Cd5SeTe4 (I-4) (+6.75% shear strain between [110] and [001]) was studied in r2SCAN, where its average electron effective mass equals 0.09 m₀. IrCo2NiAl4 (R-3m) was studied in HISS, where its D(E) averaged from about 0.2 eV below to about 0.2 eV above E<sub>F</sub> equals 0.185 states/eV per atom, its spin polarization near the Fermi level equals -3.28 % and its maximum atom-resolved spin moment equals 1.539 μB. Au4Ga4TeSe7 (Pm) was studied in PBEsol, where its theoretical density equals 6.869 g cm⁻³, its average nearest-neighbor distance ⟨d<sub>NN</sub>⟩ equals 2.432 Å, its lattice parameter along the a axis equals 7.639 Å, its unit cell dimension b equals 7.979 Å, its c equals 7.854 Å and its β angle of the conventional unit cell equals 118.1 deg. magnesium gallium telluride (MgGa<sub>2</sub>Te<sub>4</sub>) (I422) was studied in BEEF-vdW, where its mean atomic volume equals 31.2 Å³/atom.